crystal & case & functional & remark & result \\
\hline
the gas-phase reaction Al(dmap)(CH3)2 → Al(CH3N(CH3)CH2CH(CH2)O)(CH3) + CH4 & dmap: 1-dimethylamino-2-propoxide & transition-state theory on ωB97M(2)//PBE0-D3(BJ) with Lindemann falloff & the same calculation in ωB97M-V missed its lab check on main-group rates & log10 of the rate constant in s⁻¹ (300 °C, in 100 Pa of N2) -13.9 \\
rutile phase of TiO$_{2}$ & epitaxial (001) film fully strained on a RhO$_{2}$ substrate, P42/mnm phase, parent rutile axes a ≤ b & DFT (LDA) & not checked against measurements & lattice constant a 4.428 Å; lattice constant b 4.428 Å; lattice constant c 2.978 Å; volume per formula unit 29.20 Å³ \\
a-InGaZnO$_{4}$ cooled at a rate of 3 × 10¹² K/s & Zn atom (neighbours O at 1.98, 2.00, 2.01 and 2.09 Å; H at 1.81 Å; nearest metal Zn at 2.78 Å; 1.81 Å from the defect) at interstitial H (charge 0; as H on metal; nearest metals Zn at 1.8 Å, Zn at 1.9 Å, In at 2.5 Å, Ga at 2.8 Å and Zn at 3.4 Å) & LAK on r2SCAN geometries & a learned potential made the glass; the structure isn't a minimum in HSE06; this form is never the stable one in HSE06 & net s spin on the atom (in its PAW sphere) -0.009 electrons; net p spin on the atom (in its PAW sphere) -0.003 electrons; net d spin on the atom (in its PAW sphere) 0.078 electrons \\
lone palladium (Pd) atom on free-standing pristine monolayer 1H-MoS$_{2}$, lattice stretched 2% in both in-plane directions & - & HSE06+rVV10 on r2SCAN+rVV10 geometries & not checked against measurements & barrier to pass through the sheet from where it lands 3.82 eV \\